The Ru_i defect in corundum (Al2O3) (M_tot = 2 μ_B at q = 0, M_tot = 1 μ_B at q = -1) was studied in DD-r²SCAN (remark: the spin is unsure; a lower electronic state was found; one charge is never the lowest (negative U); from an extrapolated curve; such values missed their lab check), where its relaxation energy (charge -1, from the geometry of charge 0) equals 3.37 eV.

Within HISS, interstitial C in monoclinic HfO2 (space group P21/c) (net spin 1 μB at charge -3 and 0 μB at charge -4, in a metastable form at charge -3) (remark: one charge is never the lowest (negative U); the same atoms are lower as another defect; an unsure charge correction; such values missed their lab check) is found to have a relaxation energy (charge -3, from the geometry of charge -4) of 1.30 eV, a Huang Rhys factor (charge -3, from the geometry of charge -4) of 47, an effective phonon energy (charge -3, along the -3/-4 configuration coordinate) of 24 meV, a relaxation energy (charge -4, from the geometry of charge -3) of 1.42 eV, a Huang Rhys factor (charge -4, from the geometry of charge -3) of 48 and an effective phonon energy (charge -4, along the -3/-4 configuration coordinate) of 25 meV.

Within HSE06, the Ir_Si defect in α-quartz SiO2 (space group P3221, No. 154) (net magnetization 3 μB (q = 0), 2 μB (q = -1), metastable geometry for q = -1) (remark: such values missed their lab check) is found to have a relaxation energy (charge 0, from the geometry of charge -1) of 1.05 eV, a Huang Rhys factor (charge 0, from the geometry of charge -1) of 39, an effective phonon energy (charge 0, along the 0/-1 configuration coordinate) of 20 meV, a relaxation energy (charge -1, from the geometry of charge 0) of 1.02 eV, a Huang Rhys factor (charge -1, from the geometry of charge 0) of 35 and an effective phonon energy (charge -1, along the 0/-1 configuration coordinate) of 21 meV.

Interstitial B in 4H-SiC (space group P63mc) (net spin 0 μB at charge +3 and 1 μB at charge +2, in a metastable form at charge +2) was studied in HSE06 (remark: such values missed their lab check), where its relaxation energy (charge +3, from the geometry of charge +2) equals 0.92 eV.